First-principles data

* Li$_{2}$Mn$_{13}$Ge$_{5}$ (R3m, #160): DFT-PBE density 7.49 g/cm³, energy above competing phases 35 meV/atom, cohesive energy 3.72 eV/atom, states at Fermi level 0.62 per eV per atom
* NaUO2(BO3) (P63/mmc): DFT-r2SCAN theoretical least direct gap 2.70 eV
* Tl$_{2}$Hg$_{3}$Se$_{3}$S (Cc, #9): HSE06+D3 volume 26.0 Å³ per atom
* SrCu$_{2}$O$_{2}$ (I4$_{1}$/amd, #141): DFT-r2SCAN volume 14.6 Å³ per atom
* Ni5BSe2 (I4/mcm): DFT-PBE energy of formation -0.07 eV per atom
* ZnMnCl$_{4}$ (Fdd2, #43): r2SCAN+U energy of formation -1.45 eV per atom
* ThOS (P4/nmm, #129): an optimally tuned hybrid (PBE-based, with a spin-orbit correction) theoretical excess of the least direct gap over the band gap, by the optimally tuned hybrid 0.00 eV
* Tl$_{2}$GeBr$_{4}$Cl$_{2}$ (Imm2, #44): DFT-HSE06 theoretical band gap 1.63 eV
* ScMn4Al8 (I4/mmm): DFT-r2SCAN largest atomic moment 2.60 μB, magnetisation 0.00 T, size of the spin polarisation at Fermi level 0.0 %, lead of parallel spins over the best other order -22 meV per magnetic atom
* CsMg$_{4}$Bi$_{3}$ (P4/mmm, #123): r2SCAN+rVV10 bulk modulus 24 GPa
* Al(CO3)F (P-62c): DFT-r2SCAN volume 12.3 Å³ per atom
* (N2O)(Br2) (P21): r2SCAN+rVV10 density 2.99 g/cm³, energy above competing phases 155 meV/atom, cohesive energy 3.01 eV/atom
* V$_{5}$Al$_{2}$C$_{3}$ (R$\bar{3}$m, #166): DFT-r2SCAN energy of formation -0.60 eV per atom
* KAg$_{2}$PSe$_{4}$ (I$\bar{4}$2m, #121): r2SCAN+rVV10 theoretical band gap 0.64 eV
* Rb$_{2}$HgS$_{2}$ (I4/mmm, #139): DFT-HSE06 theoretical least direct gap 3.08 eV
* CsMnPO4 (Pna21): DFT-HSE06 theoretical least direct gap 5.02 eV
* NaBr$_{2}$ (R$\bar{3}$m, #166): DFT-r2SCAN density 3.22 g/cm³, energy above competing phases 28 meV/atom, cohesive energy 2.42 eV/atom
* KLiSO$_{4}$ (I$\bar{4}$, #82): DFT-HSE06 theoretical band gap 7.49 eV
* Tl$_{2}$WO$_{4}$ (Fd$\bar{3}$m, #227): r2SCANh theoretical least direct gap 2.71 eV, theoretical band gap with spin-orbit coupling 2.48 eV, density 8.11 g/cm³, energy above competing phases 40 meV/atom [experiment: Tl2WO4 (hexagonal): density = 7.854 g/cm³]
* low-temperature LaIr$_{2}$Si$_{2}$: DFT-PBE density 10.82 g/cm³, cohesive energy 6.64 eV/atom, states at Fermi level 0.40 per eV per atom
* La$_{2}$NiCrO$_{6}$ (P6$_{3}$/mmc, #194): r2SCAN+rVV10 net moment 0.40 μB per atom
* BeCN$_{2}$ (Pmc2$_{1}$, #26): DFT-r2SCAN theoretical band gap 4.29 eV
* Li$_{2}$PdTl (F$\bar{4}$3m, #216): DFT-PBE density 7.87 g/cm³, energy above competing phases -38 meV/atom, cohesive energy 2.61 eV/atom, states at Fermi level 0.38 per eV per atom
* RbCoGe2O6 (P63/mcm), no spin: r2SCAN+rVV10 density 4.59 g/cm³, cohesive energy 4.94 eV/atom
* Na$_{3}$N (Pm$\bar{3}$m, #221): DFT-HSE06 theoretical band gap 0.00 eV
* Ba$_{2}$TaO$_{3}$N (Cmc2$_{1}$, #36): DD-r2SCANH with spin-orbit coupling theoretical band gap 2.70 eV
* ScReC2 (P63/mmc): a learned potential height above the crystal of the lowest other structure that a search finds, as a learned potential alone relaxes both 59 meV per atom
* VCoNi3 (Cm): DFT-PBE energy of formation -0.13 eV per atom
* cubic antiperovskite Ca₃PbN: DFT-PBE volume 24.0 Å³ per atom
* Tl3As (Pm-3m): DFT-r2SCAN density 10.25 g/cm³, cohesive energy 2.19 eV/atom, states at Fermi level 0.615 per eV per atom
* BaCuScSe$_{3}$ (Cmcm, #63): DFT-HSE06 volume 24.2 Å³ per atom
* CoPd$_{2}$Be$_{3}$ (P4/mmm, #123): DFT-r2SCAN energy of formation -0.45 eV per atom